DFT results

Q: What does r2SCAN+rVV10 give for PbGeF6 [R-3m]?
A: The E<sub>form</sub> is -2.73 eV atom⁻¹.

Task: estimate the r2SCAN result for SrAlTcO6 [F-43m].
Answer: E<sub>form</sub> -2.31 eV atom⁻¹